| Compound | Space group | System | Method | Remark | Result |
|---|---|---|---|---|---|
| Cd₃I₃P | Pm | Si at the P position (Si(P)), 1 in every 4 substituted | r2SCAN | - | total spin moment ms of the cell 1 Bohr magnetons; maximum site-projected spin moment 0.239 Bohr magnetons |
| SbTeU | P4/nmm | neutral U-site vacancy (V(U)), 24-site supercell | optPBE-vdW | doubtful | total spin moment ms of the cell 15.35 Bohr magnetons |